Simulation summary

Task: estimate the HSE06 hybrid DFT result for monoclinic CeH2N2 (space group P2_1/m).
Answer: calculated minimum direct band gap 2.61 eV

Task: estimate the r2SCAN meta-GGA result for tetragonal ordered Cs0.5Rb0.5GaO2 (space group I-4).
Answer: calculated minimum direct band gap 3.85 eV

Q: What does HSE06 hybrid DFT give for orthorhombic As2K2Pd (space group Cmcm)?
A: The calculated minimum direct band gap is 1.61 eV.

Task: estimate the HSE06+D3 result for monoclinic As4FKO6 (space group C2/m).
Answer: calculated minimum direct band gap 4.51 eV, crystal density 3.91 g cm⁻³ and E_compound − E_competing phases 39 meV atom⁻¹